When Sr2NpO4 [Pbam] is calculated with r²SCAN+U, the mean Bader charge (Sr) is 1.57 e, the mean Bader charge (Np) is 2.43 e and the mean Bader charge (O) is -1.40 e. When AuCa$_2$Ge [P4/mmm] is calculated with r2SCAN, the mean Bader charge (Ca) is 1.37 e, the mean Bader charge (Au) is -1.29 e and the mean Bader charge (Ge) is -1.46 e. When Au$_4$CaSr$_2$Zn$_3$ [P$\bar{4}$m2] is calculated with r2SCAN, the mean Bader charge (Sr) is 1.44 e, the mean Bader charge (Ca) is 1.34 e, the mean Bader charge (Au) is -1.13 e and the mean Bader charge (Zn) is 0.10 e. When Ag$_3$SbSn [P2$_1$/m] is calculated with r2SCAN, the mean Bader charge (Ag) is -0.09 e, the mean Bader charge (Sn) is 0.22 e and the mean Bader charge (Sb) is 0.04 e. When LuO$_6$Rb$_3$Sb$_2$ [P$\bar{3}$m1] is calculated with r2SCAN, the mean Bader charge (Rb) is 0.83 e, the mean Bader charge (Lu) is 2.26 e, the mean Bader charge (Sb) is 1.72 e and the mean Bader charge (O) is -1.36 e. When Chevrel-phase LuMo$_6$Se$_8$ is calculated with r2SCAN, the mean Bader charge (Lu) is 1.96 e, the mean Bader charge (Mo) is 0.81 e and the mean Bader charge (Se) is -0.86 e. We ran r2SCAN on BiSe$_2$Ti [P2/c] and found that its mean Bader charge (Bi) is 0.34 e, its mean Bader charge (Ti) is 1.63 e and its mean Bader charge (Se) is -0.99 e. When Zr3Ni2AuAl3 [P-62m] is calculated with r2SCAN, the mean Bader charge (Zr) is 1.50 e, the mean Bader charge (Ni) is -2.35 e, the mean Bader charge (Au) is -3.30 e and the mean Bader charge (Al) is 1.16 e. We ran r2SCAN on Ni$_9$Sc$_2$Sn [P4/mmm] and found that its mean Bader charge (Sc) is 1.51 e, its mean Bader charge (Ni) is -0.40 e and its mean Bader charge (Sn) is 0.57 e. When PbPdSm [P$\bar{6}$2m] is calculated with r2SCAN, the mean Bader charge (Sm) is 1.52 e, the mean Bader charge (Pd) is -1.10 e and the mean Bader charge (Pb) is -0.42 e. When Ho5Ni2Bi [I4/mcm] is calculated with r2SCAN, the mean Bader charge (Ho) is 1.17 e, the mean Bader charge (Ni) is -1.94 e and the mean Bader charge (Bi) is -1.95 e. We ran r²SCAN+rVV10 on K2LiP [Cmcm] and found that its mean Bader charge (K) is 0.72 e, its mean Bader charge (Li) is 0.84 e and its mean Bader charge (P) is -2.28 e. When Sc2Pd3Si5 [Ibam] is calculated with r2SCAN, the mean Bader charge (Sc) is 1.62 e, the mean Bader charge (Pd) is -1.34 e and the mean Bader charge (Si) is 0.16 e. When BaBi$_2$Rh$_2$ [Fddd] is calculated with r²SCAN+rVV10, the mean Bader charge (Ba) is 1.31 e, the mean Bader charge (Rh) is -0.60 e and the mean Bader charge (Bi) is -0.06 e. When CoCu$_3$Ti$_8$ [P4/mmm] is calculated with r2SCAN, the mean Bader charge (Ti) is 0.70 e, the mean Bader charge (Co) is -1.47 e and the mean Bader charge (Cu) is -1.18 e. When PtRh$_2$Ti$_3$ [Cmmm] is calculated with r2SCAN, the mean Bader charge (Ti) is 1.41 e, the mean Bader charge (Rh) is -1.27 e and the mean Bader charge (Pt) is -1.70 e. When AgGa$_7$Mg$_2$ [P$\bar{4}$m2] is calculated with r2SCAN, the mean Bader charge (Mg) is 1.51 e, the mean Bader charge (Ag) is -0.56 e and the mean Bader charge (Ga) is -0.35 e. We ran r2SCAN on LaMgIr [P-62m] and found that its mean Bader charge (La) is 1.33 e, its mean Bader charge (Mg) is 1.42 e and its mean Bader charge (Ir) is -2.76 e. We ran r2SCAN on AlCoNiZr [F$\bar{4}$3m] and found that its mean Bader charge (Zr) is 1.47 e, its mean Bader charge (Co) is -1.22 e, its mean Bader charge (Ni) is -1.39 e and its mean Bader charge (Al) is 1.13 e. When ScTi2TaN4 [P2/m] is calculated with r2SCAN, the mean Bader charge (Sc) is 1.76 e, the mean Bader charge (Ti) is 1.81 e, the mean Bader charge (Ta) is 2.11 e and the mean Bader charge (N) is -1.87 e. We ran r2SCAN on MgSr$_3$ [P4/mmm] and found that its mean Bader charge (Sr) is 0.57 e and its mean Bader charge (Mg) is -1.71 e. We ran r²SCAN+rVV10 on C$_{14}$H$_{12}$BNO$_8$ [P$\bar{1}$] and found that its mean Bader charge (C) is 0.39 e, its mean Bader charge (H) is 0.34 e, its mean Bader charge (B) is 2.31 e, its mean Bader charge (O) is -1.30 e and its mean Bader charge (N) is -1.38 e. When AgCa$_8$In$_2$ [C2/m] is calculated with r2SCAN, the mean Bader charge (Ca) is 1.19 e, the mean Bader charge (Ag) is -3.27 e and the mean Bader charge (In) is -3.11 e. When Ba2Zn3SnGe4 [P-4m2] is calculated with r2SCAN, the mean Bader charge (Ba) is 1.27 e, the mean Bader charge (Zn) is 0.09 e, the mean Bader charge (Sn) is 0.06 e and the mean Bader charge (Ge) is -0.71 e.